Calculated properties

We ran PBE on Y2O3 (space group R-3c) (-0.75% biaxial strain in the (0001) plane) and found that its lattice parameter along the a axis is 5.760 Å, its c-axis lattice parameter is 15.30 Å, its mass per unit volume is 5.116 g/cc, its nearest-neighbor distance averaged over all atoms is 2.234 Å, its d_min(O–first shell) is 2.234 Å and its longest O–neighbour distance in the first coordination sphere is 2.362 Å. In the lab, unstrained Y2O3 (cubic, Ia-3) shows a density of 5.033 g/cm³.
We ran PET-OMAD-S (machine-learned potential) on chalcopyrite silver thioaluminate and found that its polycrystalline shear modulus in the Voigt-Reuss-Hill approximation is 18.58 GPa, its Young's modulus E in the Hill approximation is 51.29 GPa, its elastic stiffness constant C11 is 90.10 GPa, its elastic stiffness constant C12 is 65.94 GPa, its elastic stiffness constant C13 is 61.66 GPa and its elastic stiffness constant C33 is 84.57 GPa.
When MgGeO₂ (space group P4mm) is calculated with LDA, the electron effective mass is 0.78 m₀.
When 8H-ZnS (space group P63mc) is calculated with PBE0@PBE, the calculated direct gap Eg,dir is 4.178 eV. When it is measured, the band gap is 3.83 eV (8H).